formula, case, functional, shortest bond length Al-C [Å], longest bond length Al-C [Å], bond length Al-Cl [Å], bond length Al-As (to the surface) [Å], height above the adsorbate-free surface's top heavy atom [Å]
pristine GaAs (110) facet, "Al atom (bonded to 2 C and Cl, and to As of the surface) of intact adsorbed AlMe2Cl, areal coverage of 0.74 per square nanometer", r²SCAN+rVV10, 1.95, 1.97, 2.29, 2.55, 1.8